Computed values

Cd8S2Te5Se in P1; r2SCAN+SOC (remark: doubtful: it includes the strain energy of another functional's geometry); excess enthalpy over a mechanical mixture of Pmn21 Cd4SSe3 and Pmn21 Cd4STe3 3.152 meV atom⁻¹
ordered CdS0.25Te0.25Se0.5 in Pc; r2SCAN+SOC (remark: doubtful: it includes the strain energy of another functional's geometry); excess enthalpy over a mechanical mixture of Pmn21 Cd4SSe3 and Pmn21 Cd4STe3 5.394 meV atom⁻¹